{"compound": "thermal ALD of PtSi on Si-terminated PtSi(011) (axes b < a < c) from Pt(CH3)2(cod), then SiCl4, then H2", "system": "doses: 10 Pa for 2 s then 100 Pa for 10 s then 100 Pa for 10 s, with 5 s purges, cod: 1,5-cyclooctadiene", "method": "a mean-field microkinetic model on r²SCAN+rVV10//rev-vdW-DF2 (worse than guessing on published processes)", "remark": "this model missed its lab check; growth from the precursor alone may be false; the model has no sink for the precursor's carbon, so any that stays limits growth; some by-products' volatility is assumed; no growth of PtSi; that may be false, as this functional puts deposition too far uphill", "net Pt growth per cycle (300 °C) [atoms/nm²]": 0.00, "net Si growth per cycle (300 °C) [atoms/nm²]": 0.00}
{"compound": "thermal ALD of Pt from CpPtMe3 and H2O (precursor first) on Pt(111)", "system": "doses: 10 Pa for 2 s then 100 Pa for 10 s, with 5 s purges", "method": "a mean-field microkinetic model on r²SCAN+rVV10//rev-vdW-DF2 (worse than guessing on published processes)", "remark": "this model missed its lab check; the precursor already loosens a ligand as it lands; the model has no sink for the precursor's carbon, so any that stays limits growth; self-limited growth, with solid C favoured", "net Pt growth per cycle (400 °C) [atoms/nm²]": 1.0}